Computed values

crystal & symmetry & system & method & result \\
\hline
MgSn$_2$O$_3$ & C2/m, No. 12 & -2% biaxial strain in the (001) plane & HSE06+D3 & lattice parameter a 9.620 angstrom; length of lattice vector b 5.279 angstrom; c-axis lattice parameter 8.179 angstrom; density ρ 5.311 g/cm3; nearest-neighbor distance averaged over all atoms 2.051 angstrom; minimum first-shell distance around Mg 1.995 angstrom \\
CuGaTeS & Cc & -1% biaxial strain in the (001) plane & r²SCAN & strain energy per atom 1.250 meV per atom; mean in-plane stress (negative in compression) -0.857 GPa \\